- SnPbGe₂Se₄ (P4/mmm, #123): HSE03 (remark: doubtful: it includes the strain energy of another functional's geometry) SnPb₃Se₄–SnGe₃Se₄ mixing energy (Pm-3m endmembers as reference) 38.26 meV/atom
- SnPb₂GeSe₄ (P4/mmm, #123): HSE03 (remark: doubtful: it includes the strain energy of another functional's geometry) SnPb₃Se₄–SnGe₃Se₄ mixing energy (Pm-3m endmembers as reference) 34.47 meV/atom